Computed values

Calculations on SnMnBaS$_{4}$ [Fdd2] with r2SCAN+rVV10 yield an effective mass of holes in the b direction of 6.9 m₀ and a hole eff. mass (c direction) of 8.1 m₀.

With r2SCAN, we obtain for PuMnSrO$_{6}$ [P$\bar{3}$1c] a basal-plane hole effective mass of 11 m₀.

With r2SCAN, we obtain for heptascandium decachloride [C2/m] an effective mass of holes in the b direction of 1.9 m₀.

With r2SCAN+rVV10, we obtain for C$_{5}$H$_{12}$ClNO [P2$_{1}$/c] an effective mass of holes in the b direction of 5.5 m₀, an effective hole mass along a direction tilted 2° from the normal to the b–c plane of 6.4 m₀ and a hole effective mass m$_{h}$* at 2° from [001] of 49 m₀.